Compound; Space group; Case; Theory; Average volume per atom [Å3/atom]
VOF; Pmn2_1; -; r2SCAN+U; 11.0
Sr2Al2O5; Pbca; -; r2SCAN; 13.7
V4Zn2N; Fd-3m; -; r2SCAN; 11.9
MgGaNOF6; Ima2; -; r2SCAN; 13.4
Al2NbWO4Cl8; C2/m; -; r2SCAN+U+rVV10; 18.9
Ta4N; I4_1md; -; r2SCAN; 15.6
CuCd2AuS4; Cmmm; -; r2SCAN; 19.3
YWO4; Cmmm; -; r2SCAN+U; 13.1
Ir2Au3; P2_1/c; -; r2SCAN; 16.3
CrHf3N5; Cmcm; -; r2SCAN; 11.2
Zr2VBi; I4/mcm; -; r2SCAN; 21.8
Hf3V8Mn; P-4m2; -; PBEsol; 15.0
BiMnRhSe4; Pnma; -; r2SCAN+rVV10; 22.0
Cr3VS8; P6_3/mmc; -; r2SCAN; 18.0
BaRuBe12; Fm-3c; -; r2SCAN; 11.7
Ga5Ta4O8; Cmcm; no spin; r2SCAN; 14.9
Mn3ZrS5; C2/m; -; r2SCAN+rVV10; 17.8
Sr2CuNiCoFeN4; P2_1/m; -; r2SCAN; 15.3
LaNbO3(O2); P2_1/c; -; r2SCAN+rVV10; 13.0
NbMoSn2; R-3m; -; r2SCAN; 19.7
MnNb2N3; P-62m; -; r2SCAN; 10.6
Ac2MoO6; I4_1/acd; -; r2SCAN; 16.4
Ca3LaNiTi2N6; I4mm; -; r2SCAN; 14.6
MoSbO5; P2_1/c; no spin; r2SCAN+rVV10; 11.4